Computed values

r2SCAN+U predicts that Sr2MgCrO6 [Fm-3m] has a ΔE_f of -2.60 eV atom⁻¹.
r²SCAN gives GdHf3Ti8O23Cl [P1] a ΔE_f of -3.39 eV atom⁻¹.
r2SCAN+rVV10 gives CdZn2BeTe4 [Pmc2_1] a volume per atom of 28.0 A^3/atom.
r²SCAN predicts that Sr7PbO8 [Fm-3m] has a B_0 of 95 GPa.